Calculated properties

r2SCAN predicts that the (100) surface plane of rhodium arsenide Rh₂As (space group Fm-3m) has a work function of 4.81 eV. derived from HSE06, and from the study of a defect (r²SCAN+rVV10, against HSE06's band edges) gives Ge incorporated on the As sublattice in BiAs₃O₆ (space group P-1) a distance of the dopant's acceptor level from the nearer band edge of 1.88 eV. r2SCAN predicts that Pb8Zr7TcO24 (space group R3) has a volume of 14.2 Å³/atom. r²SCAN, against HSE06's band edges predicts that Ag incorporated on the Zn sublattice in zinc aluminum vanadium nitride Zn₂AlVN₄ (space group Pc) has a defect's acceptor level, above the valence-band top of 1.13 eV, a defect's deepest level, from the nearer band edge of 1.13 eV, a peak of the defect's emission of 2.02 eV and a defect's classical barrier to capture of 3.46 eV. r²SCAN+D4 gives LiGeSeS (space group P-1) a formation energy of -0.78 eV/atom. r2SCAN gives a neutral C vacancy in TaNbC (space group P3m1) (C-rich) a formation energy of 3.38 eV. r²SCAN+rVV10 gives Zn₄CrN₄S (space group I-4) a density of 5.39 g/cm³, an energy above competing phases of 65 meV/atom and a cohesive energy of 3.66 eV/atom. r²SCAN+U predicts that YCuO2 (space group P21/m) has a shear modulus of 30 GPa and a Young's modulus of 83 GPa. r2SCAN predicts that the (110) surface plane of tin silicide SnSi₉ (space group Cc) has a surface energy of 1.32 J/m2. r2SCAN predicts that TaW₂ intermetallic (space group P-3m1) has a magnetic moment of 0.00 μB/atom. r²SCAN+rVV10 predicts that the (11-26) surface of B14As3P11 (space group R3m) (remark: may be polar) has a surface energy of 2.24 J/m2. r²SCAN+rVV10 predicts that Ni2Cu2Zn3Ge (space group R-3m) has a formation energy of -0.17 eV/atom.